Q: What does rev-vdW-DF2 give for cyclo[CCHCHCHCH] adsorbed on Al-terminated γ-TiAl(110)?
A: The shortest C–Al bond length between adsorbate and surface is 2.07 Å, the shortest C–Ti bond length between adsorbate and surface is 2.32 Å, the shortest H–Ti bond length between adsorbate and surface is 1.92 Å, the max. C-C bond length (adsorbate) is 1.52 Å and the longest intra-adsorbate C-H bond length is 1.19 Å.

Q: What does rev-vdW-DF2 give for CHCHCHC adsorbate on Al₃Ti(110), Al-terminated?
A: The shortest C–Al bond length between adsorbate and surface is 2.04 Å, the shortest C–Ti bond length between adsorbate and surface is 2.05 Å, the max. C-C bond length (adsorbate) is 1.44 Å and the r(C–H) within the adsorbate is 1.10 Å.

Task: estimate the rev-vdW-DF2 result for the adsorbate cyclo[C(CH₂)CCHCHCH] on an Al₃Sc(111) slab with Al and Sc both in the terminating layer.
Answer: shortest C–Al bond length between adsorbate and surface 1.98 Å, shortest C–Sc bond length between adsorbate and surface 2.40 Å and max. C-C bond length (adsorbate) 1.48 Å

Q: What does rev-vdW-DF2 give for CH₃CHC adsorbate on Al₃Ta(110), Al-terminated?
A: The shortest C–Al bond length between adsorbate and surface is 1.95 Å, the shortest C–Ta bond length between adsorbate and surface is 2.24 Å, the max. C-C bond length (adsorbate) is 1.50 Å and the longest intra-adsorbate C-H bond length is 1.11 Å.

Q: What does rev-vdW-DF2 give for CH₃C(CH₂)CH₂ adsorbate on RuAl(100), Al-terminated?
A: The shortest C–Al bond length between adsorbate and surface is 2.21 Å and the max. C-C bond length (adsorbate) is 1.50 Å.

Q: What does rev-vdW-DF2 give for C2H5 adsorbed on Al-terminated θ-CuAl2(001) precovered with 4.1 C2H5 per nm² (1.46 nm² cell) (remark: the surface itself rearranges)?
A: The shortest C–Al bond length between adsorbate and surface is 2.02 Å, the longest intra-adsorbate C-H bond length is 1.11 Å and the internal C-C bond length of the adsorbate is 1.53 Å.

Task: estimate the r2SCAN+rVV10 result for CH₂ on an amorphous Al₂O₃ film surface with [OH] = 7.2 nm⁻² (0.90 intact molecules per nm²) (remark: one small patch, and a learned potential made the glass; the surface is metastable, as it has a lower form; at best metastable, as a reacted form is lower in r2SCAN+rVV10; a bond of the surface opens).
Answer: shortest bond from adsorbate C to surface Al 2.01 Å, shortest bond from adsorbate C to surface O 1.50 Å and largest C-H bond length change upon adsorption 0.017 Å

Task: estimate the rev-vdW-DF2 result for Al/Rh-terminated RhAl(110) with adsorbed CH₃.
Answer: shortest C–Al bond length between adsorbate and surface 2.21 Å, shortest C–Rh bond length between adsorbate and surface 2.44 Å and r(C–H) within the adsorbate 1.11 Å

Q: What does rev-vdW-DF2 give for CH3 adsorbed on Al/Ni-terminated NiAl(110) precovered with 5.3 CH3 per nm² (0.94 nm² of surface per periodic cell)?
A: The shortest C–Al bond length between adsorbate and surface is 2.18 Å, the shortest C–Ni bond length between adsorbate and surface is 2.21 Å and the r(C–H) within the adsorbate is 1.11 Å.

Task: estimate the r2SCAN+rVV10 result for CO on clean Al(111) (0.91 intact molecules per nm²).
Answer: shortest bond from adsorbate C to surface Al 2.01 Å and largest C-O bond length change upon adsorption 0.017 Å

Q: What does rev-vdW-DF2 give for Al/Co-terminated CoAl(110) with adsorbed CHC?
A: The shortest C–Al bond length between adsorbate and surface is 1.90 Å, the shortest C–Co bond length between adsorbate and surface is 2.00 Å, the internal C-C bond length of the adsorbate is 1.34 Å and the r(C–H) within the adsorbate is 1.10 Å.